Simulation summary

At the ωB97X-D3(BJ) level, gaseous SbMe2(OSiMe3)⁺ (doublet, cation of: dimethyl(trimethylsiloxo)antimony) shows a Hirshfeld charge on the Sb atom of 0.75 e, a Hirshfeld charge on each methyl ligand of 0.11 e, a Hirshfeld charge on the trimethylsiloxo ligand of 0.02 e, a Hirshfeld spin population on the Sb atom of 0.59, a Hirshfeld spin population on each methyl ligand of 0.14 and a Hirshfeld spin population on the trimethylsiloxo ligand of 0.16.